Computed values

PBEsol gives a single Co adatom on Ta(110) with Pd in a quarter of its top layer (remark: the same calculation in r2SCAN+rVV10 missed its lab check on metal adatoms; functionals disagree on its spin; the added element's arrangement is assumed) an E_ad, free-atom reference (negative for exothermic adsorption) of -5.120 eV.
r2SCAN+rVV10 predicts that the band of the bend of OH bonded to two Hf (mixed with the symmetric Hf-O stretch of OH bonded to two Hf; antisymmetric Hf-O stretch of O bonded to four Hf; the 7th highest in wavenumber of 7 such; one mode per cell) at the reacting site before the step O-H* + O-Hf(OH)3* → (O)2Hf(OH)2* + H2O (earlier: HfCl4 binds at O-H and loses Cl as HCl, then H2O replaces the grafted group's Cl with OH, releasing HCl (three times)) on hydroxylated monoclinic HfO2(-111), with 2.3 terminal OH and 2.3 bridging OH per nm² (1.3 nm² cell) (remark: such values missed their lab check in r2SCAN+rVV10; less sure, as it couples to atoms that were held) has a vibrational frequency in the harmonic approximation of 418 cm-1.
RPBE + transition-state theory with r2SCAN vibrations gives interstitial Al (Al_i) in AlPd (P213) (remark: the same calculation in r2SCAN missed its lab check on diffusion in compounds; its lowest form is Al on Pd's site plus Pd interstitial; the barrier is too low for transition-state theory) a log10 of the defect diffusion coefficient in cm²/s at 300 °C of -3.8.
PBEsol on rescaled r2SCAN geometries predicts that an unsupported 2.31-nm-thick nanosheet with (111) faces, made of TiAl (titanium aluminide) (P4/mmm) (indices of the four-atom cell, 10 atomic layers, 300 K, current along [1-10]) (remark: not checked against measurements; a lower magnetic state may have been missed; functionals differ widely on its moments) has a ballistic Landauer conductance per unit width at μ − E_F = -0.2 eV of 18.7 G₀/nm, a ballistic Landauer conductance per unit width at μ − E_F = -0.1 eV of 18.0 G₀/nm, a ballistic Landauer conductance per unit width at μ − E_F = +0.1 eV of 17.5 G₀/nm and a ballistic Landauer conductance per unit width at μ − E_F = +0.2 eV of 15.6 G₀/nm.
HSE06-D3(BJ)//r2SCAN+rVV10 with a CCSD(T) cluster correction predicts that the etch step (*O)SiF3 + H2O(g) → *OH + SiF3(OH)(g) (H2O breaking the last Si-O back bond; once the site has reacted with 2 HF) on amorphous SiO2 with 1.4 free OH per nm² (at the Si that starts bonded to F at 1.56, F at 1.57, F at 1.58 and O at 1.59 Å, whose 1.59 Å bond breaks, 1.45 nm² cell) (remark: r2SCAN+rVV10 missed its lab check on barriers; a higher saddle may lie on the way; one patch of a glass that a learned potential made; one site of one small amorphous model; the surface is metastable, as it has a lower form) has an E(TS) − E(adsorbed reactants) of 1.27 eV, a transition-state energy relative to the separated reactants of 0.73 eV and a transition-state energy relative to the adsorbed products of 1.05 eV.
r²SCAN gives vacancy-assisted Cu migration in NiSi2 (nickel disilicide) (Fm-3m) (on Ni's site, paired with a vacancy of Ni, rich limits set by the pure elements or spontaneous vacancies, ignoring other compounds) (remark: this method missed its lab check; an upper bound; diffusion in real samples may be far faster) an activation energy for diffusion including vacancy formation in the nickel-rich limit of 5.08 eV and an activation energy for diffusion including vacancy formation in the silicon-rich limit of 4.74 eV.
ωB97M-V//r2SCAN+rVV10 gives the etch reaction MgCl2(s) + SMe2(g) → MgCl2(SMe2)(g) of MgCl2 (bulk) (R-3m) (remark: only r2SCAN+rVV10 has a lab check's verdict) an overall reaction energy per removed atom of 1.73 eV.
PBEsol on HSE06 geometries gives the Ge-vacancy pair (Ge_Al–v_N) in w-aluminum nitride (charge +1, spin 1/2, about Cs symmetry, nucleus: Ge with 3 N at 1.93 Å, part of the defect and with the most spin) (remark: the isotropic part lacks core polarization) an isotropic component of the germanium-73 hyperfine tensor of -395 MHz and a uniaxial part (A∥ − A_iso)/2 of the Ge-73 hyperfine tensor of -8.23 MHz.
r2SCAN ΔSCF on r2SCAN+rVV10 geometries gives an N atom (in C6H18N3Zr; bonded to 2 C and Zr, and to Ti of the surface; one of 2 alike) of the adsorbed product of the step O-H* + Zr(NMe2)4 → O-Zr(NMe2)3* + HNMe2 on hydroxylated anatase TiO2(001), with 4.7 terminal OH per nm² (coverage 0.78 per nm²) (remark: its lab check passed, but had no case like this; the real surface's full reconstruction is left out; the product may have lower forms) a N 1s BE (vs. E_vac of the adsorbate-free surface, one-point calibration to experiment) of 403.44 eV.
harmonic transition-state theory on RPBE//rev-vdW-DF2 gives the reaction CoCp2* → Co(cyclo[CCHCHCHCH])(Cp)* + H* on Co/Si-terminated CoSi(100) precovered with 3.8 I per nm² (1.56 nm² cell) (remark: the search may have missed a lower arrangement of the layer; may be too fast, as any rise to the separated fragments isn't counted) a log10(k_f/s⁻¹) at 200 °C of 10.3, a log10(k_f/s⁻¹) at 300 °C of 10.7 and a log10(k_f/s⁻¹) at 400 °C of 11.0.
r²SCAN gives monoclinic (P21/c) HfO2 with Ti on 6.25% of the cation sites (clamped to the polar phase's (001) plane at +2% biaxial strain, in its own lowest orientation, one quasi-random Hf30Ti2O64 cell) (remark: not checked against measurements) an energy relative to the polar orthorhombic Pca2_1 film of -92.4 meV per formula unit.
PBEsol on HSE06 geometries gives Cd on Ga's site next to In on Ga's site in wurtzite GaN (P63mc) (charge +1, spin 1, about C1 symmetry, nucleus: Ga with 4 N at 1.93 to 1.96 Å, 1.96 Å from the atom with the most spin) (remark: the isotropic part lacks core polarization) a ⁶⁹Ga isotropic hyperfine coupling of -23.3 MHz and a ⁶⁹Ga anisotropic hyperfine parameter b (A∥ = a + 2b) of 0.97 MHz.
r²SCAN predicts that a Zn atom (bonded to 4 O; 3.86 Å from the defect) at interstitial H (charge -1; as a hydroxyl; nearest metals Zn at 2.4 Å, Zn at 2.5 Å, Zn at 2.7 Å, Zn at 2.8 Å and In at 2.8 Å) in amorphous indium zinc oxide with an atomic In:Zn ratio of 1:5 (remark: not checked against measurements; a learned potential made the glass; it may ionize in a larger cell; metals trap two of the electrons, and in HSE06 such forms are almost never as stable as charge +1; includes a lasting rearrangement of the glass; without the cell's charged background, about 0.2 eV higher per unit of positive charge; with the core hole its sign may differ) has an initial-state Zn 1s binding energy relative to the average for zinc in the defect-free film of 0.26 eV and a ΔE_B(Zn 1s, initial state) with respect to the same site in the defect-free cell of 0.07 eV.
HSE06 on r2SCAN+rVV10 geometries predicts that Ba-doped monoclinic Hf0.5Zr0.5O2 (P21/c) with Ba on 6.25% of cation sites and charge-compensating vacancies on 3.12% of O sites (clamped to the polar phase's (111) plane at -2% biaxial strain, in its own lowest orientation, one quasi-random Hf15Zr15Ba2O62 cell) (remark: not checked against measurements) has an energy relative to the polar orthorhombic Pca2_1 film of 12.2 meV per formula unit.
harmonic transition-state theory on RPBE//rev-vdW-DF2 predicts that the reaction Rh(EtCp)(cod)* → Rh(cyclo[CCH2CH2CHCHCH2CH2CH])(EtCp)* + H* on Rh(211) precovered with 11.2 H per nm² (1.78 nm² cell, cod: 1,5-cyclooctadiene) (remark: the barrier may be too high, as the path starts above the reactants' lowest state; may be too fast, as any rise to the separated fragments isn't counted) has a log₁₀ of the reaction probability per gas-surface collision at 300 °C, without blocking by the layer of -25.9.
HSE06 on r2SCAN geometries predicts that an O atom (bonded to 4 In at 2.15 to 2.34 Å) in a-InGaZnO (In:Ga:Zn = 3:1:1) (defect-free, quenched sample 6) (remark: such values missed their lab check; a learned potential made the glass) has a ¹⁷O quadrupole coupling C_Q (eQV_zz/h) of 4.06 MHz.
r2SCAN ΔSCF gives an O atom (neighbours Zn at 2.01 Å (which has 4 O), Zn at 2.04 Å (4 O), In at 2.13 Å (5 O), In at 2.15 Å (5 O); 3.94 Å from the defect) at an O vacancy holding one H (charge +1; as H on metal; the missing O was bonded to 3 In; nearest metals In at 1.9 Å, In at 2.3 Å, In at 2.6 Å, Zn at 3.3 Å and Zn at 3.3 Å) in amorphous In-Zn oxide (In:Zn = 1:1) (remark: not checked against measurements; a learned potential made the glass; includes a lasting rearrangement of the glass; without the cell's charged background, about 0.2 eV higher per unit of positive charge) a core-electron binding energy shift ΔCEBE of O 1s from the O mean in the defect-free film of -0.20 eV.
r2SCAN molecular dynamics gives the recoil ejection of H from the surface of Si0.5Ge0.5(100)-(2×1), with one H on each dimer atom (kick 50° from the outward normal at a random open azimuth to the H atom, which has 1 H-Ge bond to the surface and is outermost, 1.22 nm² cell at 0 K, one trajectory after a recoil of 4.046 eV) an instantaneous E_k of H in the surface-normal direction at 3.5 fs of 0.69 eV, an instantaneous E_k of H in the surface-normal direction at 10.19 fs of 0.13 eV, an instantaneous E_k of H in the surface-normal direction at 22.13 fs of 0.07 eV, an instantaneous E_k of H in the surface-normal direction at 38.02 fs of 0.04 eV and an instantaneous E_k of H in the surface-normal direction at 56.94 fs of 0.03 eV.
r²SCAN gives Cl_i migration in VN (vanadium mononitride) (P-6m2) (at rest Cl takes a site of N and pushes that atom out, at the highest saddle for diffusion along [001], Cl next to 2 N and 3 V, host N displaced off the lattice sites) a Cl LVM energy (lowest of 3 modes, fixed host) of 59 meV, a ħω_2 of Cl in the frozen host (ω_1 ≤ ω_2 ≤ ω_3) of 59 meV and a highest Cl vibrational frequency ħω in the rigid-lattice approximation of 69 meV.
G0W0@ωB97X-D3(BJ)//ωB97X-D3(BJ) predicts that gaseous SnOF (name: fluorooxotin) (remark: not checked against measurements) has an electron binding energy of occupied level 7, numbered downward from the highest with degenerate levels taken together of 14.2 eV, an electron binding energy of occupied level 8, numbered downward from the highest with degenerate levels taken together of 14.6 eV, an electron binding energy of occupied level 9, numbered downward from the highest with degenerate levels taken together of 16.6 eV, an electron binding energy of occupied level 10, numbered downward from the highest with degenerate levels taken together of 27.7 eV, an electron binding energy of occupied level 11, numbered downward from the highest with degenerate levels taken together of 29.9 eV and an electron binding energy of occupied level 12, numbered downward from the highest with degenerate levels taken together of 35.1 eV.
r²SCAN predicts that an In atom (bonded to 6 O; 2.80 Å from the defect) at an O vacancy holding two H (charge +2; as one H on metal and a hydroxyl; the missing O was bonded to 1 In and 2 Ga; nearest metals Ga at 1.9 Å, In at 2.1 Å, Ga at 2.5 Å, In at 3.1 Å and Ga at 3.5 Å) in a-InGaZnO (In:Ga:Zn = 2:3:1) (remark: such values missed their lab check, which had only other elements; a learned potential made the glass) has a ¹¹⁵In NMR quadrupolar coupling parameter C_Q of -187 MHz and an EFG asymmetry parameter η of 0.47.
r2SCAN+rVV10//rev-vdW-DF2 predicts that the reaction Ru(Me-amd)2(CO)2* → Ru(CH3NC(CH3)NCH2)(Me-amd)(CO)2* + H* on Ru(0001) (Me-amd: N,N'-dimethylacetamidinate) (remark: this method puts whole depositions too far uphill) has a reaction energy for separately adsorbed reactants and products of -0.49 eV.
LAK on r2SCAN geometries predicts that InAlP2 (P-4m2) with Mg on 12.5% of the In sites (1.4×10²¹ cm⁻³) (ordered alloy, periodic array of neutral dopants, at the undoped r2SCAN lattice, no spin-orbit coupling) (remark: not checked against measurements) has an energy of the conduction valley at 0.21 of the way from Γ to Z relative to the band edge in the undoped host of 0.137 eV, a shift on doping of the conduction valley located 0.21 of the way from Γ to Z relative to the conduction band minimum of -0.031 eV, an energy of the R conduction valley above the CBM, undoped host of 0.324 eV and a change on doping in the energy of the conduction valley at R relative to the band edge of 0.024 eV.
rev-vdW-DF2 gives the reaction MoBr2* + H* → MoBr* + HBr* on Mo/Si-terminated tetragonal MoSi2(110) (remark: this method puts whole depositions too far uphill) a reaction energy for separately adsorbed reactants and products of 1.85 eV.
harmonic transition-state theory on rev-vdW-DF2 gives O transfer to the surface (MoOCl4* → MoCl4* + O*) on the Si-terminated Mo3Si(110) slab with a preadsorbed Cl layer of 7.4 atoms nm⁻² (1.35 nm² cell) (remark: this method missed its lab check on clean surfaces' barriers; the layer rearranges into a higher form than its reference, and a lower one may exist; may be too fast, as any rise to the separated fragments isn't counted) a log10(k_f/s⁻¹) at 200 °C of -2.0, a log10(k_f/s⁻¹) at 300 °C of 0.3 and a log10(k_f/s⁻¹) at 400 °C of 1.8.
binary-encounter-Bethe (BEB) theory on G0W0 levels//ωB97X-D3(BJ) gives gaseous AlCl2(NSi2H6) (name: dichloro(disilylamido)aluminium) (remark: not checked against measurements) a total cross section for ionization by electron impact at 100 eV of 18.6 Å², a total cross section for ionization by electron impact at 200 eV of 14.1 Å², a total cross section for ionization by electron impact at 500 eV of 7.97 Å² and a total cross section for ionization by electron impact at 1000 eV of 4.75 Å².
TASK on r2SCAN geometries gives F-43m CdTe containing 9.0×10²⁰ cm⁻³ of In_Cd defects (6.25% of Cd sites) (periodic array of neutral dopants, at the undoped r2SCAN+rVV10 lattice, no spin-orbit coupling) (remark: not checked against measurements; its carriers are neither clearly free nor bound) a supercell magnetic moment per dopant atom of 0.98 μB, a magnetisation projected onto the In atom of 0.17 μB and a magnetic moment on the ligands of In of 0.38 μB.
HSE06 gives the N-Na pair (N_O–Na_Mg) in MgO (magnesia) (Fm-3m) (in its lowest form at each charge) (remark: the supercell may bias an open shell's anisotropy; not checked against measurements) a defect level E(0/-1) − E_v, hydrostatic strain with ΔV/V₀ = -1.5% of 1.618 eV, a defect level E(0/-1) − E_v, hydrostatic strain with ΔV/V₀ = +1.5% of 1.610 eV, a thermodynamic transition level 0/-1 above the valence band edge for -2% biaxial strain on (001), in the most stable defect orientation of 1.577 eV, a thermodynamic transition level 0/-1 above the valence band edge for +2% biaxial strain on (001), in the most stable defect orientation of 1.583 eV, a (0/-1) charge transition level above the VBM at -1% strain under uniaxial stress along [110], most favorable defect orientation of 1.611 eV and a (0/-1) charge transition level above the VBM at +1% strain under uniaxial stress along [110], most favorable defect orientation of 1.603 eV.
LDA predicts that MoSSe bilayer undergoing AbA BcB → AbA CaC interlayer sliding, layers S-Mo-Se (lower) and Se-Mo-S (upper) counted from the bottom (at -2% biaxial strain, sites lettered from the bottom, anions in capitals) (remark: not checked against measurements) has a monolayer C11^2D of 157.3 N/m and a monolayer C12^2D of 32.6 N/m.
G0W0@ωB97X-D3(BJ)//ωB97X-D3(BJ) gives gaseous GeFI3 (name: fluorotriiodogermane) an electron binding energy of occupied level 1, numbered downward from the highest with degenerate levels taken together of 10.0 eV, an electron binding energy of occupied level 2, numbered downward from the highest with degenerate levels taken together of 10.2 eV, an electron binding energy of occupied level 3, numbered downward from the highest with degenerate levels taken together of 10.6 eV, an electron binding energy of occupied level 4, numbered downward from the highest with degenerate levels taken together of 10.9 eV, an electron binding energy of occupied level 5, numbered downward from the highest with degenerate levels taken together of 12.3 eV and an electron binding energy of occupied level 6, numbered downward from the highest with degenerate levels taken together of 14.9 eV.
HSE06-D3(BJ)//r2SCAN+rVV10 predicts that the etch step (*Ge)SiI3 + H2O(g) → *GeH + SiI3(OH)(g) (H2O breaking the last Si-Ge back bond) on H/Ge(111) at a coverage of one H on every top-layer Ge atom (1.25 nm² cell) (remark: r2SCAN+rVV10 missed its lab check on barriers) has an E(TS) − E(adsorbed reactants) of 1.88 eV, a transition-state energy relative to the separated reactants of 1.66 eV, a transition-state energy relative to the adsorbed products of 2.01 eV and a maximum energy increase from any state to any later state along the reaction path, counting desorption of 1.88 eV.
HSE06 gives substitutional F at the O site in amorphous InGaZnO4 quenched at 270 K/ps (at an O site originally bonded to Zn at 1.89 Å, Zn at 1.95 Å, Zn at 2.10 Å, In at 2.17 Å) (remark: a learned potential made the glass; not checked against measurements; one site in one model) a Fermi level, counted upwards from the conduction band minimum, at which the ion takes two electrons and parts into a neutral O vacancy and a distant ion (charge +1) of 0.41 eV.